Computed values

RPBE on rescaled rev-vdW-DF2 geometries run on S adsorbed on Mo(110), 1.8 S/nm², most stable site (remark: the same calculation in rev-vdW-DF2 missed its lab check on pure metals) finished: adsorption energy of S relative to H2S(g) − H2(g) (negative = exothermic) = -2.60 eV
r²SCAN+rVV10 run on one H2 molecule on free-standing monolayer 1H-MoS2 with one S vacancy in the upper face (remark: r2SCAN+rVV10 missed its lab check on the few such cases measured; the molecule can also react with the sheet) finished: adsorption energy (in its physisorption well on the upper side, negative if bound) = -0.066 eV
r²SCAN+rVV10 run on AlMe3 adsorbed on bare θ-TaN(0001), ending in Ta, coverage 1.12 per nm², intact (remark: this method missed its lab check; the surface is metastable, as it has a lower form; at best metastable, as a reacted form is lower in r2SCAN+rVV10) finished: binding energy relative to ½ Al2Me6(g) (negative = more stable than the free dimer) = -2.03 eV
rev-vdW-DF2//r²SCAN+rVV10 run on AlCl3-adsorbed hydroxylated wurtzite ZnO(0001) slab with 5.6 bridging OH/nm², adsorbed as the whole molecule, 0.92 per square nanometre (remark: not checked against measurements; partly dissociated, with a bond stretched by over 18%; the slab has an unscreened polarization field; at best metastable, as a reacted form is lower in r2SCAN+rVV10; a bond of the surface opens) finished: E(adsorbate/surface) − E(surface) − ½E(Al2Cl6) = -2.88 eV
ωB97M-V//r²SCAN+rVV10 run on AlMe2Cl on H-terminated Si(100)-(2×1) with one H per dimer atom, adsorbed as the whole molecule, 0.85 per square nanometre (remark: not checked against measurements) finished: adsorption energy referenced to half a gas-phase [AlMe2Cl]2 molecule = 0.03 eV
HSE06-D3(BJ) on r²SCAN+rVV10 geometries run on free-standing graphene sheet with one He atom on it and a V6 pore (one missing hexagon) whose 6 edge atoms are replaced by N (remark: r2SCAN+rVV10 missed its lab check on the few such cases measured) finished: energy of the physisorbed state relative to the separated adsorbate and surface = -0.030 eV
r²SCAN+rVV10 run on AlMe2Cl adsorbed on GaAs(100)-(2×2), ending in As-S pairs, adsorbed as the whole molecule, 0.78 per square nanometre (remark: not checked against measurements) finished: adsorption energy referenced to half a gas-phase [AlMe2Cl]2 molecule = -0.53 eV
HSE06-D3(BJ)//r²SCAN+rVV10 run on H-covered InP(001)-2×2, reaction As4(g) → As4* (adsorption of a growth species), one H on each dimer, 1.39 nm² cell (remark: not checked against measurements) finished: adsorption energy (negative if bound) = -0.99 eV
RPBE on rescaled rev-vdW-DF2 geometries run on adsorbed O atom on NiSi2(111) with Si termination, 2.0 O/nm², most stable site (remark: the same calculation in rev-vdW-DF2 missed its lab check on pure metals) finished: adsorption energy of O relative to H2O(g) − H2(g) (negative = exothermic) = 0.31 eV
rev-vdW-DF2 on r²SCAN+rVV10 geometries run on one NH3 molecule on free-standing monolayer h-BN with a triangular nine-atom hole (six B and three N) whose 9 rim atoms each carry one H (remark: r2SCAN+rVV10 missed its lab check on the few such cases measured) finished: energy of the physisorbed state relative to the separated adsorbate and surface = -0.410 eV
vdW-DF2 run on Me3Al on the unpassivated RuAl(110) surface, adsorbed as the whole molecule, 1.00 per square nanometre (remark: the same calculation in r2SCAN+rVV10 missed its lab check) finished: binding energy relative to ½ Al2Me6(g) (negative = more stable than the free dimer) = -0.60 eV
r²SCAN+rVV10 run on AlMe2Cl adsorbed on β-Si3N4(0001) with 6.0 NH2 and 6.0 NH per nm², coverage 0.67 per nm², intact (remark: not checked against measurements) finished: adsorption energy referenced to half a gas-phase [AlMe2Cl]2 molecule = -1.06 eV